Calculated properties

compound & space group & functional & E_form [eV/atom] \\
\hline
Al2CTe & No. 122 & r²SCAN & -0.26 \\